{"formula": "4H-SiC", "sg": "P63mc", "case": "vanadium (V, which isn't a vacancy) on Si's site next to interstitial C, 4H polytype, charge +2, spin 1/2, on the quasi-cubic site of Si, about Cs symmetry, nucleus: V with 5 C at 1.78 to 2.13 Å and 3 Si at 2.47 to 2.56 Å, part of the defect and with the most spin", "xc": "PBEsol on HSE06 geometries", "remark": "not checked against measurements", "quadrupole coupling eQVzz/h of ⁵¹V [MHz]": -10.0}
{"formula": "Si2N2O", "sg": "Cmc21", "case": "vanadium (V, which isn't a vacancy) on Si's site, charge -1, spin 1, about C1 symmetry, nucleus: V with 1 O at 1.81 Å and 3 N at 1.92 to 1.95 Å, part of the defect and with the most spin", "xc": "r2SCAN on HSE06 geometries", "remark": "not checked against measurements", "quadrupole coupling eQVzz/h of ⁵¹V [MHz]": 1.34}